Calculated properties

At the GGA-PBE level, Ti2VRh3As3 (I-4m2) shows a formation energy from the elements of -0.71 eV per atom.
According to r2SCAN+U, Cs2MnO3 (C2/m) has a formation energy from the elements of -1.72 eV per atom.
According to r2SCAN+rVV10, CuTh2Te6 (Pm) has a formation energy from the elements of -1.01 eV per atom.
At the r²SCAN level, RbDySe2 (R-3m) shows a formation energy from the elements of -2.03 eV per atom.
According to r²SCAN, Na3(BF4)F2 (C2/m) has a formation energy from the elements of -2.98 eV per atom.
According to r2SCAN+rVV10, NaRa2Cd2Bi4 (Cmce) has a formation energy from the elements of -0.58 eV per atom.
According to GGA-PBE, Mn3Ge (P63/mmc) has a formation energy from the elements of -0.07 eV per atom.
At the r2SCAN+U level, Co2V3O8 (R-3) shows a formation energy from the elements of -2.05 eV per atom.
According to GGA-PBE, Zr2Ta3Os2Ir3 (Immm) has a formation energy from the elements of -0.54 eV per atom.
According to r²SCAN, BiMnO3 (Pna21) has a formation energy from the elements of -1.67 eV per atom.
According to GGA-PBE, RuOCl2 (Cmmm) has a formation energy from the elements of -0.79 eV per atom.
According to r²SCAN, Cs3LuCl6 (I4/m) has a formation energy from the elements of -2.45 eV per atom.
According to r²SCAN, Eu2PtBi (Cmcm) has a formation energy from the elements of -0.93 eV per atom.
At the r²SCAN level, Li2CrF6 (P42/mnm) shows a formation energy from the elements of -3.00 eV per atom.
In experiments on Mn3O4 (I41/amd), the formation enthalpy is -1387.8 kJ/mol (298 K). According to r²SCAN, α-Mn3O4 has a formation energy from the elements of -2.08 eV per atom.
According to r2SCAN+U, CsTlMnCl6 (F-43m) has a formation energy from the elements of -1.40 eV per atom.